Simulation summary

At the ωB97X-D3(BJ) level, gaseous CoO(OH)⁻ (quartet, anion of: hydroxooxocobalt) shows a shortest Co-O distance (center to ligand) of 1.660 Å, a longest Co-O distance (center to ligand) of 1.849 Å and a O-Co-O angle of 179 degrees.
At the ωB97X-D3(BJ) level, gaseous Co(O2CH) (name: (formato)cobalt) shows a shortest Co-O distance (center to ligand) of 2.040 Å, a longest Co-O distance (center to ligand) of 2.086 Å and a O-Co-O angle of 65 degrees.
According to ωB97X-D3(BJ), gaseous CoO(OH) (name: hydroxooxocobalt) has a shortest Co-O distance (center to ligand) of 1.622 Å, a longest Co-O distance (center to ligand) of 1.778 Å and a O-Co-O angle of 178 degrees.
At the PBE0-D3(BJ) level, gaseous Co(dmap)3 (dmap: 1-dimethylamino-2-propoxo) (remark: a ground state's spin is unsure) shows a shortest Co-O distance (centre to ligand) of 1.828 Å, a longest Co-O distance (centre to ligand) of 1.917 Å, a shortest Co-N distance (centre to ligand) of 1.984 Å, a longest Co-N distance (centre to ligand) of 4.474 Å, an intrinsic atomic orbital charge on the central Co of 1.37 e and a Bader charge on the central Co of 1.47 e.
According to PBE0-D3(BJ), gaseous Co(acac)(C4H6) (C4H6: butadiene, acac: acetylacetonato) (remark: a ground state's spin is unsure) has a shortest Co-O distance (centre to ligand) of 1.887 Å, a longest Co-O distance (centre to ligand) of 1.982 Å, a shortest Co-C distance (centre to ligand) of 2.070 Å, a longest Co-C distance (centre to ligand) of 2.147 Å, an intrinsic atomic orbital charge on the central Co of 1.12 e and a Bader charge on the central Co of 1.05 e.